OsRu$_{2}$Pd$_{4}$ [C2/m] by HSE => V/N 14.1 Å³ per atom